{"formula": "LuMnFeO4", "sg": "P2/m", "xc": "DFT (r2SCAN)", "atomic volume [Å^3/atom]": 12.3}
{"formula": "hexagonal MoReB4", "sg": "P-6m2", "xc": "DFT (r2SCAN)", "atomic volume [Å^3/atom]": 9.3}
{"formula": "monoclinic Be2(BH4)F3", "sg": "C2", "xc": "r²SCAN+rVV10", "formation energy from the elements [eV atom⁻¹]": -1.63}
{"formula": "orthorhombic FeO(OH)", "sg": "Fdd2", "xc": "r²SCAN+U", "largest altermagnetic band splitting [eV]": 0.41, "avg. altermagnetic splitting ΔE_avg [eV]": 0.084, "stabilization energy of the best altermagnetic state over the best non-altermagnetic state [meV per magnetic atom]": 67.5}
{"formula": "tetragonal La2MgPd2", "sg": "P4/mbm", "xc": "DFT (r2SCAN)", "atomic volume [Å^3/atom]": 25.1}
{"formula": "double perovskite La2CoTiO6", "xc": "DFT (PBE)", "atomic volume [Å^3/atom]": 12.5}
{"formula": "tetragonal RaCrSi2O6", "sg": "P4/mmm", "xc": "r²SCAN+U", "formation energy from the elements [eV atom⁻¹]": -2.98}
{"formula": "Ni2ZnGaGe", "sg": "P3m1", "xc": "DFT (r2SCAN)", "magnetic moment per atom [μB/atom]": 0.00}
{"formula": "orthorhombic Tm2AuSi3", "sg": "Imm2", "xc": "DFT (r2SCAN)", "D_calc [g/cm3]": 8.97, "decomposition energy ΔE_d (compound minus competing phases) [meV atom⁻¹]": 13, "density of states at the Fermi energy [per eV per atom]": 0.27}
{"formula": "orthorhombic Pt7ZnSi", "sg": "Amm2", "xc": "DFT (r2SCAN)", "formation energy from the elements [eV atom⁻¹]": -0.42}
{"formula": "PON", "sg": "Cc", "xc": "DFT (r2SCAN)", "D_calc [g/cm3]": 2.92, "cohesive energy per atom [eV atom⁻¹]": 4.93}
{"formula": "orthorhombic Ra2AcAgCu2O7", "sg": "Pmmm", "xc": "DFT (r2SCAN)", "atomic volume [Å^3/atom]": 15.2}
{"formula": "tetragonal Hf3Rh2C2", "sg": "I4/mmm", "xc": "DFT (r2SCAN)", "atomic volume [Å^3/atom]": 14.2}
{"formula": "cubic MnOs", "sg": "Pm-3m", "xc": "DFT (r2SCAN)", "formation energy from the elements [eV atom⁻¹]": -0.05}
{"formula": "Li6Ni2N3", "sg": "Amm2", "xc": "DFT (r2SCAN)", "formation energy from the elements [eV atom⁻¹]": -0.39}
{"formula": "RuIrF8", "sg": "C2", "xc": "r²SCAN+rVV10", "maximum local magnetic moment [μB]": 1.07, "magnetization [T]": 0.28, "energetic preference for ferromagnetism over the lowest-lying alternative ordering [meV per magnetic atom]": 0.6}